Calculated properties

formula	symmetry	functional	ρ_calc [g/cm³]	formation energy ΔE_cp relative to the most competing phases [meV atom⁻¹]
Li2Ni3RuO8 (lithium nickel ruthenium oxide)	P-1	r2SCAN+U	4.90	87